Computed values

barium indium niobate (P4/mmm, tetragonal) ((001)-plane biaxial strain: +1%) was studied in GGA-PBE, where its volume equals 15.0 Å³ per atom.
MgCd2Te3 (P3m1, trigonal) ((0001)-plane biaxial strain: -1%) was studied in PET-OMat-S+D3(BJ) (machine-learned potential), where its energy relative to the unstrained cell equals 1.354 meV/atom and its mean in-plane stress, positive in tension equals -0.651 GPa.
As measured, WO3 (P21/c) has a bulk modulus of 27 GPa. Within GGA-PBE, tungstic oxide (Pm-3m, cubic) is found to have a bulk modulus of 233 GPa.
CoPd3Ni2 (Amm2, orthorhombic) was studied in MACE-MPA-0 (machine-learned potential), where its bulk modulus equals 171 GPa.
A sheet of As4Se3S3 (+4% uniaxial strain along a shortest lattice vector, other dimensions held) was studied in GLLB-SC, where its electron effective mass equals 0.97 electron masses.
Ge2BiAsTe5 (P3m1, trigonal) (P3m1 configuration, 40% heteroatomic pairs) was studied in GGA-PBE (remark: doubtful: it includes the strain energy of another functional's geometry), where its energy relative to the P3m1 order with 20% unlike pairs equals 5.571 meV/atom.
Measurements on Ag3Sn (Pmmn) at ambient pressure find a density of 9.83 g/cm³ (aged filings). Ag3Sn (P-6m2, hexagonal) (at a pressure of 5 GPa) was studied in LDA, where its lattice constant a equals 2.959 Å, its lattice constant c equals 9.132 Å, its density equals 10.61 g/cm³, its mean distance to the nearest neighbour equals 2.812 Å, its shortest distance from Sn to its first shell of neighbours equals 2.931 Å and its longest distance from Sn to its first shell of neighbours equals 2.959 Å.
GeSiO4 (Cmmm) (at 2 GPa) was studied in GLLB-SC, where its electron effective mass equals 0.37 electron masses.
Within GGA-PBEsol, Hf2GeSiO8 (I-4m2, tetragonal) (with the lattice vectors of Hf2SnSiO8) is found to have a calculated smallest direct gap of 4.068 eV.
Within r²SCAN, SrPd2PAs (P4mm) is found to have a density of states within about 0.2 eV of the Fermi level of 0.285 states/eV per atom.
CsVO2 (P4/mmm, tetragonal) was studied in MACE-MPA-0 (machine-learned potential) (remark: not the ground state), where its shear modulus (Hill average) equals 18.88 GPa, its Young's modulus (Hill average) equals 50.89 GPa, its elastic constant C11 equals 119.1 GPa, its elastic constant C12 equals 55.92 GPa, its elastic constant C13 equals 31.68 GPa and its elastic constant C33 equals 62.95 GPa.
K4ZnP2 (R-3m, rhombohedral) (strained +1.5% in shear between [0001] and [1-100]) was studied in r²SCAN, where its mean distance to the nearest neighbour equals 2.825 Å, its shortest distance from Zn to its first shell of neighbours equals 2.194 Å and its longest distance from Zn to its first shell of neighbours equals 2.194 Å.